Simulation summary

When trigonal TaSi5C6 (P3m1) is calculated with PBEsol, the density of electronic states g(E) within roughly 0.4 eV on either side of the Fermi level is 0.184 states/eV per atom.
We ran PBE on CaF2-type CoSi2 and found that its cell parameter a is 5.372 angstrom, its theoretical density is 4.932 g/cm3, its average distance from each atom to its closest neighbor is 2.326 angstrom and its shortest interatomic distance d_min is 2.326 angstrom. Experiment gives CoSi2 (Fm-3m) a = 5.36 Å (fluorite, 298 K) and a density of 4.98 g/cm³ (C1).
We ran r²SCAN on trigonal SnAgSc (P31m) and found that its density of electronic states g(E) within roughly 0.4 eV on either side of the Fermi level is 0.256 states/eV per atom.
We ran AM05 on the (010) facet of orthorhombic MoNb (Cmmm) (film thickness 18.4 Å) (remark: doubtful: it includes the strain energy of another functional's geometry) and found that its E_surf is 2.70 J m⁻².